DFT results

Within r2SCAN+rVV10, the etch step (*N)SiF3 + F2(g) → *NF + SiF4(g) (F2 breaking the last Si-N back bond; once the site has reacted with 2 HF) on a-Si3N4 (4.3 F nm⁻², 4.3 NH nm⁻²) (at the silicon atom originally bound to fluorine at 1.57, 1.58 and 1.58 Å and to nitrogen at 1.67 Å, with the 1.67 Å bond being cleaved, 1.16 nm² slab model) (remark: its edge-sharing tetrahedra may be unusually reactive; one patch of a glass that a learned potential made; one site of one small amorphous model; the surface is metastable, as it has a lower form) is found to have a bond length d_N–F in the product for the bond formed in the reaction of 1.46 Å.